First-principles data

| formula | case | theory | remark | Schottky barrier for electrons ΦBn (P toward the contact) [eV] |
|---|---|---|---|---|
| shorted metal-ferroelectric-metal structure of Pca2_1 Hf0.5Zr0.5O2(001) with Ti-terminated TiN(111) as top and bottom electrodes | 8 cation planes thick, ordered alloy, rock-salt TiN strained to fit the film, abrupt single-domain model, polarization counted from cubic fluorite, with 1 O added for each outermost cation at its top interface, polarized away from the top interface | spin-polarized r2SCAN+rVV10 on geometries relaxed without spin | the same calculation in HSE06 missed its lab check; the film became distorted at an interface | 0.35 |